Simulation summary

formula, case, method, remark, frequency of resonant phonon scattering [THz]
β-SiC, "point defect H(C), defect charge of +3", r2SCAN + T-matrix, "not checked against measurements; the defect's scattering is probably a little low; a weak resonance can come from the cell's size; rough, as an atom is too loosely held to be harmonic", 4.5